{"formula": "BaCaO2", "sg": "Pnma", "case": "Ce on Ca's site, in the growth that favours it most", "xc": "r²SCAN with HSE06 band edges", "remark": "further charges may be stable", "defect formation energy at the valence band maximum (q = 0) [eV]": 0.56}
{"formula": "Ca4NiO6", "sg": "R-3c", "case": "interstitial Ni, in equilibrium with the phases into which the crystal would decompose", "xc": "r²SCAN with HSE06 band edges", "remark": "further charges may be stable", "defect formation energy at the valence band maximum (q = +3) [eV]": 0.28, "defect formation energy at the valence band maximum (q = +2) [eV]": 0.69}
{"formula": "Zn2VN3", "sg": "Cmc21", "case": "interstitial N, in equilibrium with the phases into which the crystal would decompose", "xc": "r²SCAN with HSE06 band edges", "defect formation energy at the valence band maximum (q = +3) [eV]": 1.33, "defect formation energy at the valence band maximum (q = +2) [eV]": 1.02}
{"formula": "ordered In1.5Al0.5O3", "sg": "R-3", "case": "Al-on-In antisite, in the growth limit that most favours this defect", "xc": "r²SCAN with HSE06 band edges", "defect formation energy at the valence band maximum (q = +1) [eV]": 0.22, "defect formation energy at the valence band maximum (q = 0) [eV]": 0.97}
{"formula": "Ga4TiO8", "sg": "C2/m", "case": "Ti on Ga's site, site 4i at 0.24 0 0.64, in the growth that favours it most", "xc": "r²SCAN with HSE06 band edges", "remark": "further charges may be stable", "defect formation energy at the valence band maximum (q = 0) [eV]": 0.16}
{"formula": "Ra2In2O5", "sg": "Ima2", "case": "Cl atom occupying an O lattice site, Wyckoff position 8c at (0.14, 0.05, 0.48), growth conditions giving the defect its lowest formation energy", "xc": "r²SCAN with HSE06 band edges", "defect formation energy at the valence band maximum (q = +1) [eV]": -0.30}
{"formula": "KCuS", "sg": "Pnma", "case": "Mn atom occupying a Cu lattice site, in the growth limit that most favours this defect", "xc": "r²SCAN+rVV10 with HSE06 band edges", "defect formation energy at the valence band maximum (q = +1) [eV]": 0.78}
{"formula": "CaTiSiO5", "sg": "C2/c", "case": "Si-on-Ti antisite, in the growth limit that most favours this defect", "xc": "r²SCAN with HSE06 band edges", "defect formation energy at the valence band maximum (q = +1) [eV]": -0.84, "defect formation energy at the valence band maximum (q = 0) [eV]": 0.63}
{"formula": "Ba3Ti2O7", "sg": "Fmm2", "case": "Nb atom occupying a Ti lattice site, in the growth limit that most favours this defect", "xc": "r²SCAN with HSE06 band edges", "remark": "further charges may be stable", "defect formation energy at the valence band maximum (q = +1) [eV]": -3.28}
{"formula": "ZnO", "sg": "F-43m", "case": "S on O's site, in the growth that favours it most", "xc": "r²SCAN with HSE06 band edges", "remark": "further charges may be stable", "defect formation energy at the valence band maximum (q = +2) [eV]": 0.90, "defect formation energy at the valence band maximum (q = +1) [eV]": 1.03}
{"formula": "two-layer pseudowollastonite (CaSiO3)", "sg": "C2/c", "case": "vacant O site, Wyckoff site 8f, x = 0.23, y = 0.4, z = 0.39, optimal growth conditions for forming this defect", "xc": "r²SCAN with HSE06 band edges", "remark": "further charges may be stable", "defect formation energy at the valence band maximum (q = +2) [eV]": -4.39}
{"formula": "BaPdTeO6", "sg": "P312", "case": "Ba-on-Pd antisite, in equilibrium with the competing phases the host would decompose into", "xc": "r²SCAN with HSE06 band edges", "remark": "further charges may be stable", "defect formation energy at the valence band maximum (q = -1) [eV]": 6.53, "defect formation energy at the valence band maximum (q = -2) [eV]": 8.21}
{"formula": "CuC3NH4I", "sg": "P-1", "case": "P atom occupying a N lattice site, in equilibrium with the competing phases the host would decompose into", "xc": "r²SCAN+rVV10 with HSE06 band edges", "defect formation energy at the valence band maximum (q = 0) [eV]": 0.05}
{"formula": "B-type Sc2O3", "sg": "C2/m", "case": "S on O's site, site 2a at 0 0 0, in the growth that favours it most", "xc": "r²SCAN with HSE06 band edges", "remark": "further charges may be stable", "defect formation energy at the valence band maximum (q = +3) [eV]": -1.34, "defect formation energy at the valence band maximum (q = +1) [eV]": 0.88}
{"formula": "KNb3O8", "sg": "Cmcm", "case": "Ti on Nb's site, site 4c at 0 0.76 0.25, in the growth that favours it most", "xc": "r²SCAN with HSE06 band edges", "defect formation energy at the valence band maximum (q = +2) [eV]": -0.98, "defect formation energy at the valence band maximum (q = -1) [eV]": 3.01}
{"formula": "C", "sg": "Fd-3m", "case": "Ge on C's site, in the growth that favours it most", "xc": "r²SCAN with HSE06 band edges", "defect formation energy at the valence band maximum (q = +1) [eV]": 7.06, "defect formation energy at the valence band maximum (q = 0) [eV]": 6.80}
{"formula": "Sm(SeO3)Cl", "sg": "Pnma", "case": "Hf atom occupying a Sm lattice site, in equilibrium with the competing phases the host would decompose into", "xc": "r²SCAN with HSE06 band edges", "remark": "further charges may be stable", "defect formation energy at the valence band maximum (q = +1) [eV]": -1.01}
{"formula": "ordered BeSe0.5S0.5", "sg": "I-42d", "case": "native Se interstitial, in the growth limit that most favours this defect", "xc": "r²SCAN with HSE06 band edges", "defect formation energy at the valence band maximum (q = 0) [eV]": 4.01, "defect formation energy at the valence band maximum (q = -2) [eV]": 10.96}
{"formula": "WO3", "sg": "P-42_1m", "case": "Ta atom occupying a W lattice site, in the growth limit that most favours this defect", "xc": "r²SCAN with HSE06 band edges", "remark": "The perfect crystal gains by a distortion that a defect or a carrier set off in another calculation, so it is probably unstable at 0 K, and these numbers are for the undistorted form", "defect formation energy at the valence band maximum (q = -1) [eV]": 2.38}
{"formula": "NASICON-type NaHf2(AsO4)3", "case": "Nb atom occupying a Hf lattice site, in the growth limit that most favours this defect", "xc": "r²SCAN with HSE06 band edges", "defect formation energy at the valence band maximum (q = +1) [eV]": -2.73, "defect formation energy at the valence band maximum (q = 0) [eV]": 1.25, "defect formation energy at the valence band maximum (q = -1) [eV]": 4.88, "defect formation energy at the valence band maximum (q = -2) [eV]": 10.00, "defect formation energy at the valence band maximum (q = -3) [eV]": 13.94}
{"formula": "ZrF4", "sg": "P2_1/c", "case": "Ta atom occupying a Zr lattice site, in the growth limit that most favours this defect", "xc": "r²SCAN with HSE06 band edges", "remark": "further charges may be stable", "defect formation energy at the valence band maximum (q = +1) [eV]": -5.83, "defect formation energy at the valence band maximum (q = 0) [eV]": 0.54}
{"formula": "B-Ta2O5", "case": "Sb atom occupying a Ta lattice site, in the growth limit that most favours this defect", "xc": "r²SCAN with HSE06 band edges", "defect formation energy at the valence band maximum (q = +2) [eV]": -0.68, "defect formation energy at the valence band maximum (q = +1) [eV]": -0.84, "defect formation energy at the valence band maximum (q = 0) [eV]": -0.02}
{"formula": "Bi2WO4(TeO3)2", "sg": "C2/c", "case": "Te-on-W antisite, in the growth limit that most favours this defect", "xc": "r²SCAN+rVV10 with HSE06 band edges", "defect formation energy at the valence band maximum (q = +1) [eV]": 0.20, "defect formation energy at the valence band maximum (q = 0) [eV]": 0.58, "defect formation energy at the valence band maximum (q = -1) [eV]": 3.52, "defect formation energy at the valence band maximum (q = -2) [eV]": 5.22}
{"formula": "HfTiO4", "sg": "P-1", "case": "Hf on Ti's site, in the growth that favours it most", "xc": "r²SCAN with HSE06 band edges", "remark": "further charges may be stable", "defect formation energy at the valence band maximum (q = 0) [eV]": 0.37}
{"formula": "polar orthorhombic HfO2", "sg": "Pca2_1", "case": "interstitial Mg atom, in the growth limit that most favours this defect", "xc": "r²SCAN with HSE06 band edges", "remark": "further charges may be stable", "defect formation energy at the valence band maximum (q = +1) [eV]": 0.13}
{"formula": "La2Cu2O2TeS", "sg": "P4mm", "case": "Zr on La's site, site 1b at 0.5 0.5 0.27, in the growth that favours it most", "xc": "r²SCAN with HSE06 band edges", "remark": "further charges may be stable", "defect formation energy at the valence band maximum (q = +1) [eV]": 0.33}
{"formula": "maricite-type AgMgVO4", "case": "Mg-on-vanadium antisite, in equilibrium with the competing phases the host would decompose into", "xc": "r²SCAN with HSE06 band edges", "defect formation energy at the valence band maximum (q = -2) [eV]": 7.70, "defect formation energy at the valence band maximum (q = -3) [eV]": 10.24}
{"formula": "wolframite-type ScTaO4", "case": "Mg atom occupying a Sc lattice site, in the growth limit that most favours this defect", "xc": "r²SCAN with HSE06 band edges", "remark": "further charges may be stable", "defect formation energy at the valence band maximum (q = +3) [eV]": -0.17}
{"formula": "Ba2Mg3F10", "sg": "C2/m", "case": "Ba-on-Mg antisite, Wyckoff 4i, x = 0.43, y = 0, z = 0.55, growth conditions giving the defect its lowest formation energy", "xc": "r²SCAN with HSE06 band edges", "defect formation energy at the valence band maximum (q = +1) [eV]": -0.59, "defect formation energy at the valence band maximum (q = 0) [eV]": 2.15}
{"formula": "SrSc2S4", "sg": "Pnma", "case": "Mn atom occupying a Sc lattice site, Wyckoff position 4c at (0.08, 0.25, 0.9), growth conditions giving the defect its lowest formation energy", "xc": "r²SCAN with HSE06 band edges", "defect formation energy at the valence band maximum (q = +1) [eV]": -0.21, "defect formation energy at the valence band maximum (q = 0) [eV]": 0.54}
{"formula": "BaGaF5", "sg": "P2_12_12_1", "case": "Mg atom occupying a Ga lattice site, in the growth limit that most favours this defect", "xc": "r²SCAN with HSE06 band edges", "remark": "further charges may be stable", "defect formation energy at the valence band maximum (q = 0) [eV]": 0.43}
{"formula": "LaBiO4", "sg": "C2/c", "case": "W on Bi's site, in equilibrium with the phases into which the crystal would decompose", "xc": "r²SCAN with HSE06 band edges", "defect formation energy at the valence band maximum (q = +1) [eV]": -1.66}